DFT results

r2SCAN meta-GGA predicts that hexagonal Hf3RhCo2Al3 (P-62m) has a bulk modulus B of 164 GPa.
PBEsol+DMFT gives rhombohedral VPbO2 (R-3m) a max. long-lived d moment (PM state) of 1.944 μB and a largest equal-time local magnetic moment of any d shell of 2.156 μB.
HSE06 hybrid DFT gives monoclinic AgC5N6H3 (P2_1/c) (+2.4% strain along [001], no Poisson relaxation) a calculated energy band gap of 2.89 eV.
r2SCAN meta-GGA predicts that Mg3Y3RhCuZn (P-62m) has a N(E) within ~0.4 eV of EF of 0.694 states/eV per atom and a total energy with respect to the P-6-ordered phase of 1.062 meV per atom.